Computed values

r2SCAN+rVV10 run on α-cristobalite SiO2(101) with 4.9 single silanols per nm², band of the Si-O stretch of OH bonded to Si (mixed with the bend of OH bonded to Si; motion of the slab's own bonds; the lower in wavenumber of 2 such; 3 modes per cell) at the reacting site before the step Al-O-H* + HfCl4 → Al-O-HfCl3* + HCl (earlier: AlMe3 monomer binds at O-H and loses Me as CH4, then H2O replaces the grafted group's Me with OH, releasing CH4 (twice)), 1.6 nm² cell finished: average length of the stretching bonds = 1.631 Å, bond-parallel Cartesian force constant k_∥ between the two bonded atoms = 26.1 eV/Å², proportion of the band due to the named motion = 61 %
rev-vdW-DF2 run on hydroxylated h-La2O3(0001) slab carrying 10.0 OH groups per nm², band of the O-H stretch of OH bonded to Hf and La (one mode per cell) at the reacting site after the step O-HfCl3* + H2O → O-HfCl2(OH)* + HCl (earlier: HfCl4 binds at O-H and loses Cl as HCl), lateral cell size 1.2 nm² (remark: one of several forms of this termination; the product may have lower forms) finished: average length of the stretching bonds = 0.972 Å
rev-vdW-DF2 run on Si(110) surface with all other sites capped by H, band of the symmetric Si-Cl stretch of Cl bonded to Si (mixed with the motion of the slab's own bonds; Si-Si stretch of Si bonded to three Cl and Si; the lower in wavenumber of 2 such; one mode per cell) at the reacting site after the step SiCl4(g) → SiCl3* + Cl* (at two bonded surface atoms (bare Si and bare Si)), lateral cell size 1.3 nm² (remark: the product may have lower forms) finished: average length of the stretching bonds = 2.065 Å
r2SCAN+rVV10 run on β-Si3N4(0001) with surface densities of 6.0 nm⁻² for NH2 and 6.0 nm⁻² for NH, band of the Si-N stretch of NH2 bonded to Si (mixed with the motion of the slab's own bonds; the lower in wavenumber of 2 such; one mode per cell) at the reacting site after the step N-H* + Hf(NMe2)4 → N-Hf(NMe2)3* + HNMe2, lateral cell size 1.5 nm² (remark: the product may have lower forms) finished: average length of the stretching bonds = 1.743 Å, bond-parallel Cartesian force constant k_∥ between the two bonded atoms = 18.5 eV/Å²
DFT (PBEsol) run on pristine Ru(0001), band of the antisymmetric C-H stretch of CH3 bonded to N (the highest in wavenumber of 3 such; 2 modes per cell) at the reacting site after the step Ta(NMe2)5 → Ta(NMe2)4* + NMe2*, lateral cell size 1.0 nm² (remark: another conformer than in r2SCAN+rVV10; the product may have lower forms) finished: average length of the stretching bonds = 1.098 Å
DFT (PBEsol) run on amorphous InGaZnO4 with 6.9 OH per nm², band of the Ga-O stretch of OH bonded to Ga (the lower in wavenumber of 2 such; one mode per cell) at the reacting site before the step O-H* + O-AlCl2* → (O)2AlCl* + HCl (earlier: AlCl3 monomer binds at O-H and loses Cl as HCl), 1.2 nm² cell (remark: one small patch, and a learned potential made the glass; other bonds also changed, which the equation doesn't show) finished: average length of the stretching bonds = 1.823 Å
DFT (PBEsol) run on hydroxylated m-HfO2(001) surface at a bridging OH coverage of 7.6 nm⁻², band of the Mo-O stretch of O bonded to Hf and Mo (one mode per cell) at the reacting site after the step O-H* + O-MoO2Cl* → (O)2MoO2* + HCl (earlier: MoO2Cl2 binds at O-H and loses Cl as HCl), lateral cell size 1.1 nm² (remark: the product may have lower forms) finished: average length of the stretching bonds = 1.792 Å
r2SCAN+rVV10 run on hydroxylated α-Al2O3(0001) surface with 15.3 bridging OH groups per nm², band of the symmetric Si-O stretch of O bonded to C and Si (the lower in wavenumber of 2 such; one mode per cell) at the reacting site after the step O-H* + SiPh(OMe)3 → O-SiPh(OMe)2* + MeOH, lateral cell size 1.4 nm² (remark: the product may have lower forms) finished: average length of the stretching bonds = 1.653 Å, bond-parallel Cartesian force constant k_∥ between the two bonded atoms = 21.7 eV/Å², proportion of the band due to the named motion = 31 %
rev-vdW-DF2 run on pristine Mo(110), band of the C-H stretch of CH3 bonded to Mo and Si (the higher in wavenumber of 2 such; 2 modes per cell) at the reacting site before the step Cl* + SiMe3* → SiMe3Cl (earlier: SiMe3Cl dissociates at its bond to Cl), lateral cell size 1.1 nm² finished: average length of the stretching bonds = 1.103 Å